Computed values

[HSE06] rhombohedral LAO, lanthanum-site carbon (CLa), atoms exchanged with reservoirs of the pure elements (remark: a hybrid suits this metal reservoir poorly; not checked against measurements): formation energy ΔE_f with the Fermi level at the center of the bandgap = 10.35 eV, preferred defect charge q with the electron chemical potential at mid-gap = 1 e, defect formation energy at the valence band maximum (q = +1) = 7.61 eV, defect formation energy at the valence band maximum (q = -1) = 14.16 eV, defect formation energy at the valence band maximum (q = -2) = 18.64 eV, defect formation energy at the valence band maximum (q = -3) = 23.99 eV